Simulation summary

Formula, Symmetry, Case, Method, Remark, Result
Hf7SiO16, P1, F in an interstitial position, r2SCAN meta-GGA, -, F–host binding energy for a single guest atom 0.51 eV; volume change on inserting one F atom 8.7 Å3; net cell magnetic moment change ΔM for one added F atom 1 Bohr magnetons
magnesium heptaboride, Imma, F in an interstitial position, DFT (PBEsol), may include the filling of a band, F–host binding energy for a single guest atom 1.27 eV